DFT results

[HLE17] 2H-tungsten(IV) telluride, +1.5% strain along [11-20], no Poisson relaxation (remark: doubtful): onset of strong absorption (10 per μm) = 1.196 eV
[G0W0+BSE] rhombohedral Mg1 O6 Sc2 Si1 (space group R-3, rhombohedral): binding energy of the lowest direct exciton = 1.003 eV, energy of the lowest bright exciton = 6.349 eV, refractive index at 589 nm with excitons = 1.935
[r2SCAN+SOC] tetragonal Ge2 Np1 Rh2 (space group I4/mmm, tetragonal): density of states within about 0.2 eV of the Fermi level = 0.664 states/eV per atom, largest spin moment on one atom = 3.730 μB, largest orbital moment on one atom, in size = 1.591 μB
[r2SCAN+D4] C30H36Br2N2O4 (space group P-1), at 0.5 GPa (remark: doubtful: the cell isn't fully relaxed): computed smallest direct gap = 2.007 eV
[SCAN+rVV10] trigonal Cr2 Sb1 Te6 (space group P-31m, trigonal): density of states within about 0.2 eV of the Fermi level = 0.466 states/eV per atom, spin polarisation near the Fermi level = -0.53 %, largest spin moment on one atom = 3.032 μB
[HSE06] rhombohedral Bi1 In1 S2 (space group R-3m, rhombohedral), +0.8% biaxial strain parallel to (0001): density of states within about 0.2 eV of the Fermi level = 0.121 states/eV per atom
[PBEsol] tetragonal Ga3 Ir2 Pt1 (space group P4/mmm, tetragonal): volume = 14.2 Å³/atom
[r²SCAN] tetragonal As1 Cu2 P1 Zr8 (space group P4/m, tetragonal), P = 10 GPa: lattice constant a = 6.374 Å, lattice constant c = 10.57 Å, density = 7.445 g/cm³, mean distance to the nearest neighbour = 2.696 Å, shortest distance from Zr to its first shell of neighbours = 2.710 Å, longest distance from Zr to its first shell of neighbours = 3.446 Å
[r²SCAN] trigonal Al2 C2 Hf1 V3 (space group P3m1, trigonal): density of states within about 0.2 eV of the Fermi level = 0.506 states/eV per atom
[r²SCAN] monoclinic Ni3 P4 Pd1 Ti2 Zr1 (space group Pm, monoclinic): lattice constant a = 6.182 Å, lattice constant b = 3.640 Å, lattice constant c = 6.930 Å, density = 6.320 g/cm³, mean distance to the nearest neighbour = 2.334 Å, β of the conventional cell = 91.11 °
[r2SCAN0] In2GaSe2S (space group P3m1): computed smallest direct gap = 2.183 eV
[r²SCAN] trigonal dithallium sulfide (Tl2S) (space group P-3m1, trigonal), in the unit cell of Tl2Se: shear modulus (Hill average) = 6.83 GPa, Young's modulus (Hill average) = 17.21 GPa, elastic constant C11 = 28.80 GPa, elastic constant C12 = 10.49 GPa, elastic constant C13 = 9.30 GPa
[PET-OMat-S (machine-learned potential)] orthorhombic Ir1 O4 Ru1 (space group Cmmm, orthorhombic), +2% axial strain in the [010] direction: energy relative to the unstrained cell = 5.138 meV/atom, uniaxial stress, positive in tension = 7.499 GPa
[PBEsol+DMFT] CrCu3 (space group Pmmn): largest lasting moment of a d shell in the paramagnet = 3.959 μB, largest instantaneous moment of a d shell = 4.099 μB
[HSE06] Bi2Ge2O7 (space group Fd-3m), +2.4% uniaxial strain along [001], other dimensions held: mean electron mass = 0.54 m_e
[MS-PBEl] rhombohedral Al4 As2 N1 Sb1 (space group R3m, rhombohedral) (remark: doubtful: it includes the strain energy of another functional's geometry): energy of formation = -0.27 eV/atom